Computed values

## a bilayer of WSiGeN4 (N-Si-N-W-N-Ge-N from the bottom) on MoSi2N4 midway between AbBcBbA BcCaCcB and AbBcBbA CaAbAaC stacking, sites lettered from the bottom, anions in capitals, strained to a common lattice
HSE06-D3(BJ) on r2SCAN+rVV10 geometries results
remark: not checked against measurements; sensitive to the layer spacing, which this method didn't relax
relative stacking energy (reference: AbBcBbA BcCaCcB): 18.52 meV per unit cell